DFT results

HISS run on orthorhombic Li2RbF3 (100) in Immm, No. 71, t_film = 3.8 Å finished: E_vac − E_VBM = 9.2 eV
r2SCAN run on Rb5Hg19 in I4/m, neutral Rb vacancy (16-fold site), 24-atom cell, Rb-rich finished: ΔE_f = 1.5 eV
r2SCAN run on alpha-SnF2, neutral H interstitial defect, 48-atom simulation cell finished: net spin magnetic moment per cell = 1 μB, max. atomic spin moment m_s = 0.165 μB
HSE06 run on orthorhombic IrRu (001) in Pmma, No. 51, t_film = 4.7 Å finished: theoretical band gap = 0.0 eV
PBEsol+DMFT run on FePdP in P4/nmm, S substituting for P, 1 in 8 finished: largest persistent d-electron local moment in the paramagnet = 0.437 μB, maximum instantaneous local moment of a d shell = 1.706 μB
HSE06 run on monoclinic Ga2Pt4Ca3 (010) in C2/m, No. 12, t_film = 8.5 Å finished: work function Φ = 3.7 eV
PET-OMAD-S (machine-learned potential) run on cubic InTi3 (111) in Pm-3m, No. 221, t_film = 4.7 Å finished: surface formation energy = 1.6 J m⁻²
r2SCAN+D3(BJ) run on triclinic TeI4 in P-1, No. 2, S atom occupying an I lattice site (1-fold site), substituted fraction x = 1/24 (remark: doubtful: it includes the strain energy of another functional's geometry) finished: substitution energy = 1.7 eV
SCAN+rVV10 run on monoclinic CsAsH2 (010) in Cm, No. 8, t_film = 8.9 Å finished: theoretical lowest direct band-gap energy E_dir = 2.113 eV
LAK run on SrSeO4 in P21/c, (001) surface, 10.4 Å film finished: E_vac − E_VBM = 7.8 eV
rMS-RPBEl run on monoclinic NiPtS4 in P2/m, No. 10, 2D sheet, 2-layer-thick film finished: electron affinity (EA) = 5.3 eV
HSE06 run on hexagonal Al6Ba5 in P-6m2, No. 187, neutral Ba-site vacancy (16-fold site), 33-atom simulation cell finished: near-Fermi-level density of states (DOS, window half-width ≈ 0.4 eV) = 0.618 states/eV per atom
OFR2 run on Ti3Pt in Pm-3n, Mo substituting for Ti, 1 in 24 finished: near-Fermi-level density of states (DOS, window half-width ≈ 0.4 eV) = 1.147 states/eV per atom
r2SCAN+SOC run on HgZn2S3 in P3m1 finished: harmonic mean of the directional hole effective masses = 0.384 m0
HSE06 run on Ge7Si5C2 in R3m, P substituting for Ge (site 7 of 7), 14.3% P finished: near-Fermi-level density of states (DOS, window half-width ≈ 0.4 eV) = 0.099 states/eV per atom
HSE06 run on monoclinic SrP3 in C2/m, No. 12 (remark: doubtful: it includes the strain energy of another functional's geometry) finished: formation energy per atom = -0.7 eV per atom
rMS-RPBEl run on tetragonal Au9MnMg2 in P4/mmm, No. 123 finished: spin polarization near the Fermi level = -12.62 %, max. atomic spin moment m_s = 4.283 μB
MACE-MPA-0 (machine-learned potential) run on Y3TiO6 in R3 finished: cell volume per atom = 14 Å^3/atom
HSE06 run on YB in Cmcm, (100) surface, 5.3 Å film (remark: doubtful: it includes the strain energy of another functional's geometry) finished: surface formation energy = 1.7 J m⁻²
PBEsol+DMFT run on L10 PtCo, Mo atom occupying a Pt lattice site, substituted fraction x = 1/16 finished: largest persistent d-electron local moment in the paramagnet = 1.321 μB, maximum instantaneous local moment of a d shell = 1.818 μB
AM05 run on WC-type NbN in P-6m2, No. 187, Pt atom occupying a Nb lattice site, substituted fraction x = 1/18 (remark: doubtful: it includes the strain energy of another functional's geometry) finished: substitution energy = 4.6 eV
PBEsol run on triclinic SnO2 in P1, No. 1, N atom occupying an O lattice site (site 6 of 8), with 6.25% nitrogen finished: net spin magnetic moment per cell = 1 μB, max. atomic spin moment m_s = 0.611 μB
PBEsol run on alpha-RuP4 (010), t_film = 7.0 Å finished: electron affinity (EA) = 5.2 eV
PBEsol run on trigonal La2CaTe3 (10-10) in P-3m1, No. 164, t_film = 7.8 Å finished: work function Φ = 3.1 eV